Calculated properties

hybrid DFT (HSE06) run on alpha-Al2O3, C on the Al site, charge +2, spin 1/2, about C1 symmetry, nucleus: Al with 6 O at 1.86 to 2.02 Å, 2.02 Å from the atom with the most spin finished: quadrupole coupling eQVzz/h of ²⁷Al = 4.16 MHz, field-gradient asymmetry η = 0.54, net spin on the atom (in its Voronoi cell) = -0.005 electrons, net s spin on the atom (in its PAW sphere) = -0.001 electrons, net p spin on the atom (in its PAW sphere) = -0.003 electrons, net d spin on the atom (in its PAW sphere) = -0.001 electrons